crystal	space group	case	method	remark	mean in-plane stress (negative in compression) [GPa]
SrCaCu2O4	I4/mmm, tetragonal	(001) plane strained biaxially by -1%	DFT (PBE)	doubtful	-3.950
BaSrHf2O6	P4/mmm, tetragonal	(001) plane strained biaxially by +2%	DFT (PBE)	-	6.623
Hf3CoRu2B3	Amm2, orthorhombic	biaxially strained by +2% in the (100) plane, cell otherwise fixed	DFT (PBEsol)	-	10.86
BaCu2SnSe4	Ama2, orthorhombic	(100) plane strained biaxially by -2.4%	DFT (PBE)	doubtful	-1.415